At the ωB97M-V/SMD//B3LYP-D4 with no outer waters level, aqueous [CuI2(H2O)3] (square pyramidal, doublet) shows a bond order between copper and iodine from Wiberg analysis of 0.46, a smallest Wiberg bond order among the Cu–OH2 bonds of 0.06 and a highest WBI among the Cu–H2O bonds of 0.12.